Simulation summary

Crystal; System; Theory; Remark; Result
a-InGaZnO (In:Ga:Zn = 4:1:1); "nearest metal to an H on metal at an O vacancy holding one H (charge -1; with two electrons trapped on metals)"; LAK ΔSCF on r2SCAN geometries; "not checked against measurements; a learned potential made the glass; most sites may ionize in a larger cell; some sites include a lasting rearrangement of the glass; most sites are probably less stable than at charge +1"; site-to-site variation (1σ) in the In 3d core-level shift across the 4 sites where the atom in question is In 0.22 eV
amorphous InGaZnO4 generated with a cooling rate of 270 K/ps; metal atom (of those within 4 Å) whose 1s level changes most at an O vacancy (charge +2); LAK ΔSCF on r2SCAN geometries; "not checked against measurements; a learned potential made the glass; some sites aren't minima in HSE06; some sites include a lasting rearrangement of the glass"; site-to-site variation (1σ) in the In 3d core-level shift across the 13 sites where the atom in question is In 0.26 eV